YRu<sub>2</sub>Hg<sub>3</sub> (#191), in the unit cell of YRu<sub>2</sub>Zn<sub>3</sub> by DFT-r2SCAN => mean density of states in a window of roughly ±0.2 eV centred on E<sub>F</sub> 0.559 states/eV per atom, spin polarization around the Fermi energy -9.67 %, G<sub>H</sub> 91.99 GPa, E<sub>Hill</sub> 252.9 GPa, elastic constant C<sub>11</sub> 413.1 GPa, elastic constant C<sub>12</sub> 296.6 GPa
C8H28F6N2O4V2 (P-1), at 1 GPa by rVV10 => max. atomic spin moment m<sub>s</sub> 0.748 μB